Computed values

Y6InSi2 (Immm) / r²SCAN / Bader volume averaged over Y sites: 22.2 Å³ / Bader volume averaged over In sites: 45.8 Å³ / Bader volume averaged over Si sites: 30.6 Å³
Zr2Ni3PtSi4 (P-4m2) / r²SCAN / Bader volume averaged over Zr sites: 13.8 Å³ / Bader volume averaged over Ni sites: 14.1 Å³ / Bader volume averaged over Pt sites: 21.9 Å³ / Bader volume averaged over Si sites: 12.3 Å³
Na3YPu2Se6 (C2/m) / r2SCAN+rVV10 / Bader volume averaged over Na sites: 9.6 Å³ / Bader volume averaged over Y sites: 15.2 Å³ / Bader volume averaged over Pu sites: 21.4 Å³ / Bader volume averaged over Se sites: 37.5 Å³
Gd3(BO3)2F3 (C2/c) / r²SCAN / Bader volume averaged over Gd sites: 13.9 Å³ / Bader volume averaged over B sites: 1.3 Å³ / Bader volume averaged over O sites: 12.8 Å³ / Bader volume averaged over F sites: 13.7 Å³